O_i point defect near the interface of a-Al2O3 on a-InGaZnO4 (d = 1.5 Å from interface 1 into a-InGaZnO4, bonding: 1 O (q = +2), 1 Al + 1 Ga (q = -2)) was studied in HISS (remark: one site in one model; includes a wider rearrangement of the stack; not converged with the cell's size; the same calculation in HSE06 missed its lab check), where its (+2/+1) charge transition level above the VBM of amorphous InGaZnO4 equals 1.26 eV.
Within HISS, oxygen vacancy (V_O) close to the interface between amorphous SiO2 and amorphous InGaZnO4 (model 2) (mixed Si/Zn coordination (1 Si, 2 Zn), 0.5 Å inside a-SiO2 from interface 2) (remark: one site in one model; one charge is only metastable; includes a wider rearrangement of the stack; not converged with the cell's size; the same calculation in HSE06 missed its lab check) is found to have a (+2/+1) charge transition level above the VBM of amorphous InGaZnO4 of 3.60 eV.
vacant O site near the boundary between non-crystalline HfO2 and non-crystalline InGaZnO4 (mixed Ga/In coordination (2 Ga, 1 In), 6.3 Å inside a-InGaZnO4 from interface 1) was studied in r2SCAN meta-GGA (remark: one site in one model; one charge is only metastable; the glass itself may hold the carrier; a nearby site is lower; a lower state of another sort isn't counted; not converged with the cell's size; a lower structure may be missing; the same calculation in HSE06 missed its lab check), where its (+2/+1) charge transition level above the VBM of amorphous InGaZnO4 equals 2.20 eV.